Simulation summary

| formula | theory | remark | log₁₀ of the upper-bound high-pressure-limit rate coefficient in s⁻¹ at 200 °C | log₁₀ of the upper-bound high-pressure-limit rate coefficient in s⁻¹ at 300 °C | log₁₀ of the upper-bound high-pressure-limit rate coefficient in s⁻¹ at 400 °C |
|---|---|---|---|---|---|
| gas-phase reaction Al2Cl6 → 2 AlCl3 | a collision-limit estimate on CCSD(T)//PBE0-D3(BJ) | not checked against measurements | 4.5 | 6.9 | 8.6 |